DFT results

formula & case & method & remark & result \\
\hline
dissociation of adsorbed CH₃C(C)CH into adsorbed CH₃C(C)C and H on Ni(111) & - & RPBE//rev-vdW-DF2 & - & activation barrier from the adsorbed reactant 0.84 eV \\
CHCHCHCHC* fragmentation step giving CHCHCHC* + CH* on a RhAl(110) slab with an Al/Rh mixed termination & - & r2SCAN+rVV10//rev-vdW-DF2 & the same calculation in rev-vdW-DF2 missed its lab check & activation barrier from the adsorbed reactant 1.57 eV \\
reaction Ru(chd)(CO)3* → Ru(cyclo[CH2CHCHCHCHCH])(CO)3* + H* on Ru(10-11) & chd: 1,3-cyclohexadiene & optB88-vdW//rev-vdW-DF2 & the same calculation in rev-vdW-DF2 missed its lab check & activation barrier from the adsorbed reactant 0.37 eV; energy of the transition state relative to the gas-phase reactant -3.81 eV \\
reaction Rh(acac)(cod)* → Rh(acac)* + cod* on Rh(111) & acac: acetylacetonate, cod: 1,5-cyclooctadiene & RPBE//rev-vdW-DF2 & the path may rise further; only an estimate, as no saddle converged; the reactant is unbound in this method, so this means little & activation barrier from the adsorbed reactant 2.03 eV \\
elementary step Nb(CH₃)₃* + * → Nb(CH₃)₂* + CH₃* on Si-terminated NbSi₂(101̄2) & - & rev-vdW-DF2 & this method missed its lab check; the surface itself rearranges; an earlier saddle may be higher; only an estimate, as no saddle converged & activation barrier from the adsorbed reactant 0.22 eV \\
the reaction CH2CHCHCHO* → CH2CHCHCO* + H* on Ir(211) & - & rev-vdW-DF2 & this method missed its lab check & activation barrier from the adsorbed reactant 0.78 eV \\
reaction SiF* → F* + Si* on Ru/Si-terminated CsCl-type RuSi(110) & - & rev-vdW-DF2 & this method missed its lab check & activation barrier from the adsorbed reactant 1.04 eV \\
isomerization of cyclic CCCHCHCH(ads) to CHCHCCCH(ads) over Co/Si-terminated CoSi (100) & - & r2SCAN+rVV10//rev-vdW-DF2 & the same calculation in rev-vdW-DF2 missed its lab check; the saddle has no imaginary mode on a rigid slab; the slab's lower magnetic state isn't used & activation barrier from the adsorbed reactant 1.30 eV \\
elementary step cyclo[CCHCHCH(O)CHCH]* → cyclo[CCCHCH(O)CHCH]* + H* on the Mo(110) surface & - & r2SCAN+rVV10//rev-vdW-DF2 & the same calculation in rev-vdW-DF2 missed its lab check & activation barrier from the adsorbed reactant 0.39 eV \\
reaction CH3NH2* → CH3* + NH2* on Si/Ti-terminated C54-TiSi2(131) (axes a < b < c) & - & RPBE//rev-vdW-DF2 & - & activation barrier from the adsorbed reactant 2.16 eV; energy of the transition state relative to the gas-phase reactant 1.11 eV \\
reaction Mo(Cp)* → Mo* + (Cp)* on Si-terminated tetragonal MoSi2(112) & - & rev-vdW-DF2 & this method missed its lab check; a much lower path may exist & activation barrier from the adsorbed reactant 2.95 eV \\
the reaction CH3O* → CH3* + O* on Ni-terminated δ-Ni2Si(100) (axes b < a < c) & - & rev-vdW-DF2 & this method missed its lab check & activation barrier from the adsorbed reactant 1.37 eV \\
CH₂C(a) → CH₂(a) + C(a) on the copper (111) surface & - & RPBE//rev-vdW-DF2 & - & activation barrier from the adsorbed reactant 2.77 eV \\
surface reaction CH₃N(CH₂)CH₃_ads → N(CH₃)₂_ads + CH₂_ads at the Al-terminated (001) surface of θ-CuAl₂ & - & rev-vdW-DF2 & this method missed its lab check & activation barrier from the adsorbed reactant 1.04 eV \\
the reaction CH3Cl* → CH3* + Cl* on N/Ti-terminated TiN(100) & - & optB88-vdW//rev-vdW-DF2 & the same calculation in rev-vdW-DF2 missed its lab check; a structure isn't fully relaxed & activation barrier from the adsorbed reactant 0.33 eV; energy of the transition state relative to the gas-phase reactant -0.20 eV \\
*SiF₂ → *SiF + *F on the Si/Ti-terminated Ti₅Si₃(0001) facet & - & RPBE//rev-vdW-DF2 & the program warned about an electronic state; its magnetic state may differ from rev-vdW-DF2's; the barrier may be too low, as DFT didn't follow the whole path & activation barrier from the adsorbed reactant 0.40 eV \\
AlH₃Cl* → AlH₂Cl* + H* on the Al-terminated RuAl(100) surface & - & optB88-vdW//rev-vdW-DF2 & the same calculation in rev-vdW-DF2 missed its lab check & activation barrier from the adsorbed reactant 0.97 eV \\
reaction Co(iPr-dad)* → Co(CH3CH(CH3)NCHCNCH(CH3)CH3)* + H* on Si-terminated CoSi2(111) & iPr-dad: 1,4-diisopropyl-1,4-diazabutadiene & optB88-vdW//rev-vdW-DF2 & the same calculation in rev-vdW-DF2 missed its lab check; the barrier may be too low, as DFT didn't follow the whole path & activation barrier from the adsorbed reactant 1.17 eV \\
HfSi(210) surface reaction HfI₃* → HfI₂* + I* (Si-terminated slab, cell edges b < c < a) & - & rev-vdW-DF2 & this method missed its lab check; the top lies below the separated reactants or products & activation barrier from the adsorbed reactant 0.52 eV \\
reaction W(N(CH3)2)* → W* + N(CH3)2* on Si-terminated tetragonal WSi2(112) & - & rev-vdW-DF2 & this method missed its lab check; the saddle has no imaginary mode on a rigid slab; the barrier may be too low, as DFT didn't follow the whole path & activation barrier from the adsorbed reactant 1.23 eV \\
the reaction CH3CH(CH2)CH3* → CH3C(CH2)CH3* + H* on Al-terminated Al3Ta(110) & - & RPBE//rev-vdW-DF2 & - & activation barrier from the adsorbed reactant 1.02 eV \\
*SiI₄ → *SiI₃ + *I on the Ni/Si-terminated NiSi(111) facet & - & r2SCAN+rVV10//rev-vdW-DF2 & the same calculation in rev-vdW-DF2 missed its lab check; the saddle is mainly another motion than the bond's breaking & activation barrier from the adsorbed reactant 0.07 eV; energy of the transition state relative to the gas-phase reactant -0.78 eV \\
elementary step BBB* → B2* + B* on the Si-terminated (011) surface of IrSi (axes b < a < c) & - & rev-vdW-DF2 & this method missed its lab check; the saddle has no imaginary mode on a rigid slab & activation barrier from the adsorbed reactant 0.68 eV \\
SiClF* → SiCl* + F* on the Si-terminated TaSi₂(101̄2) surface & - & rev-vdW-DF2 & this method missed its lab check; the surface itself rearranges & activation barrier from the adsorbed reactant 0.35 eV \\
reaction AlCpCl2* → AlCl2* + (Cp)* on Al/Ni-terminated NiAl(110) & - & rev-vdW-DF2 & this method missed its lab check & activation barrier from the adsorbed reactant 0.23 eV; energy of the transition state relative to the gas-phase reactant -1.43 eV \\
reaction of adsorbed MoO₂(NH₂)Br₂ to form adsorbed MoO₂(HBr)(NH)Br at the molybdenum/nitrogen-terminated (001) face of beta-phase Mo₂N & - & RPBE//rev-vdW-DF2 & - & activation barrier from the adsorbed reactant 1.54 eV \\
the reaction Ta(NH)Br3* → TaBr3* + NH* on N-terminated ε-TaN(10-11) & - & r2SCAN+rVV10//rev-vdW-DF2 & the same calculation in rev-vdW-DF2 missed its lab check; the saddle has no imaginary mode on a rigid slab; the barrier may be too low, as DFT didn't follow the whole path & activation barrier from the adsorbed reactant 0.59 eV \\
reaction CH3* → CH2* + H* on Si-terminated ZrSi2(021) (axes c < a < b) & - & optB88-vdW//rev-vdW-DF2 & the same calculation in rev-vdW-DF2 missed its lab check & activation barrier from the adsorbed reactant 1.08 eV \\
surface reaction Al(CH₃CH(CH₂)CH₃)[MeC(NMe)2]* → Al(CH₃CH(CH₂)CH₃)* + MeC(NMe)2* on IrAl(110) terminated by Al and Ir & Me-amd: N,N'-dimethylacetamidinate & rev-vdW-DF2 & this method missed its lab check & activation barrier from the adsorbed reactant 0.70 eV \\
CCCCC* dissociation into CCCC* and C* on the Al-terminated γ-TiAl(110) surface & - & r2SCAN+rVV10//rev-vdW-DF2 & the same calculation in rev-vdW-DF2 missed its lab check; the saddle has no imaginary mode on a rigid slab; the slab's lower magnetic state isn't used & activation barrier from the adsorbed reactant 1.85 eV \\
SiFI₂* → SiFI* + I* on the Si-terminated NiSi₂(111) surface & - & optB88-vdW//rev-vdW-DF2 & the same calculation in rev-vdW-DF2 missed its lab check & activation barrier from the adsorbed reactant 0.67 eV \\